Simulation summary

According to r2SCAN+rVV10//rev-vdW-DF2, the TiSi2(111) surface reaction SiH3Cl* → SiH2Cl* + H* (C54 structure, Si-terminated slab, 10.3 at./nm² of preadsorbed Cl) (cell cross-section 1.36 nm^2) (remark: the same calculation in rev-vdW-DF2 missed its lab check on clean surfaces' barriers; the surface itself rearranges; the layer rearranges into a lower form than its reference; an adsorbed state may be short-lived; the layer has a lower arrangement that the search missed; counts from the reactant's rearranged layer; the top may be too high, as its layer is in a higher form than the reactant's; may include a further rebuilding of the surface) has a reverse activation energy relative to the separately adsorbed products of 1.78 eV.
According to r2SCAN+rVV10, Nd-doped polar orthorhombic ZrO2 (Pca2₁) with Nd on 12.5% of cation sites and charge-compensating vacancies on 3.12% of O sites (fully relaxed Zr28Nd4O62 supercell, one special quasi-random structure) (remark: the polar phase is strongly distorted) has a CN_eff(Nd) of 7.3, a mean bond length around Nd of 2.389 Å, a CN_eff(Zr) of 6.5, a mean bond length around Zr of 2.145 Å, a CN_eff(O) of 3.3 and a mean bond length around O of 2.161 Å.
According to r2SCAN+rVV10, the reaction RuO4 → RuO3* + O* at a full inhibitor layer of ethanethiol (bound by EtSH → C2H5S* + ½ H2; 6.3 per nm²) on bare Ru(0001) (1.57 nm² cell) (remark: the inhibitors move aside, over an unknown barrier) has a Bader charge of the reacting O atom at the transition state of -0.94 e.
At the RPBE//rev-vdW-DF2 level, the reaction Al(C2H5)3* → Al(C2H5)2* + C2H5* on Al/Ni-terminated NiAl(110) precovered with 1.8 (Cp) per nm² (cell cross-section 1.64 nm^2) (remark: only an estimate, as no saddle converged) shows a transition-state energy relative to the gas-phase reactant of 0.57 eV.